DFT results

Mg14ZrNi (P-6m2), neutral V(Mg) defect (next to 12 Mg), 32-atom cell, from the pure elements
functional: GGA-PBEsol
formation energy: 0.8 eV

Co2Ni3Cu2 (I4mm), neutral V(Cu) defect (next to 8 Cu and 4 Ni), 35-atom cell, from the pure elements
functional: GGA-PBEsol
formation energy: 1.4 eV

Zr4BN3 (Pm-3m), neutral V(B) defect, 32-atom cell, from the pure elements
functional: PET-OMat-S (machine-learned potential)
formation energy: 0.8 eV

Sr3Nb4O12 (Im-3), neutral V(Nb) defect, 38-atom cell, from the pure elements
functional: OFR2
remark: doubtful: it includes the strain energy of another functional's geometry
formation energy: 7.1 eV